DFT results

Within r2SCAN with spin–orbit coupling, orthorhombic Na3Ti2O2(PO4)2F in Fmm2 is found to have a r2SCAN band gap with spin-orbit coupling of 3.82 eV.
tetragonal Cs2CuCdBr6 in I4/mmm was studied in DFT-HSE06, where its theoretical bandgap equals 1.61 eV.
CaAuP in P63/mmc was studied in DFT-r2SCAN, where its Ca 3d PDOS at E_F (states/eV/Ca atom) equals 0.079, its Au 5d PDOS at E_F (states/eV/Au atom) equals 0.007 and its P 3p PDOS at E_F (states/eV/P atom) equals 0.023.
orthorhombic ErFeB4 in Pbam was studied in DFT-r2SCAN, where its principal EFG component V_zz at the Fe site equals -1.21 ×10²¹ V/m² and its EFG asymmetry (Fe) equals 0.50.
Zn3In2O6 in P21/m was studied in DFT-r2SCAN, where its bulk modulus B equals 136 GPa.
orthorhombic CaPtInSn in Cmc21 was studied in DFT-r2SCAN, where its G equals 39.4 GPa, its Young's modulus equals 101 GPa, its ν equals 0.28, its calculated density equals 8.60 g cm⁻³, its bulk modulus B equals 75.3 GPa and its universal anisotropy equals 0.79.
Er2TeSe2 in Immm was studied in r2SCAN+rVV10, where its VB1–VB2 splitting equals 0.11 eV.
Within DFT-r2SCAN, cubic Ba2HfTcO6 in Fm-3m is found to have a minimum Tc–O interatomic distance of 2.03 Å, a minimum Hf–O interatomic distance of 2.08 Å and a minimum Ba–O interatomic distance of 2.90 Å.
Within DFT-HSE06, monoclinic Tl3Ac2NpS6 in C2/m is found to have a theoretical bandgap of 2.31 eV.
Within DFT-r2SCAN, rhombohedral AgRhS2 in R3m is found to have an in-plane (ab) electron effective mass of 0.32 m_e and an electron mass parallel to the c-axis of 0.30 m_e.
Within DFT-r2SCAN, hexagonal Au2HfAl in P63/mmc is found to have a R at λ = 450 nm of 42 %, a R at λ = 550 nm of 48 %, a R at λ = 633 nm of 48 % and a R at λ = 650 nm of 49 %.
Within r2SCAN+U+rVV10, Li4MoBr6F in F-43m is found to have a Mo 4d PDOS per atom integrated over occupied states of 4.4, a normalized first moment of the occupied Mo 4d projected density of states about the VBM of -2.39 eV, a Br 4p PDOS per atom integrated over occupied states of 5.5, a normalized first moment of the occupied Br 4p projected density of states about the VBM of -1.76 eV, a F 2p PDOS per atom integrated over occupied states of 5.9 and a normalized first moment of the occupied F 2p projected density of states about the VBM of -4.75 eV.
orthorhombic ZrNb2Ge in Cmcm was studied in DFT-r2SCAN, where its G equals 63.5 GPa, its Young's modulus equals 168 GPa, its ν equals 0.32, its calculated density equals 7.83 g cm⁻³, its bulk modulus B equals 156 GPa and its universal anisotropy equals 1.9.
Within DFT-r2SCAN, trigonal K2Np(PO4)2 in P-3 is found to have a DOS effective mass m_d* of the conduction band of 23 m_e, an effective density of states at the conduction band edge at 300 K of 2.8e+21 cm^-3, an energy separation to the next conduction band of the same spin of 0.07 eV, a m_h* of 43 m_e, a m_dh* of 24 m_e and an effective density of states in the valence band at 300 K of 3e+21 cm^-3.
Within DFT-r2SCAN, monoclinic CaTeO4 in P2/c is found to have a B_0 of 109 GPa.
Within r2SCAN+rVV10, monoclinic Cu(C4H4N2)(SCN) in P21 is found to have a m_dh* of 4.8 m_e, an effective density of states in the valence band at 300 K of 2.6e+20 cm^-3 and a VB1–VB2 splitting of 0.02 eV.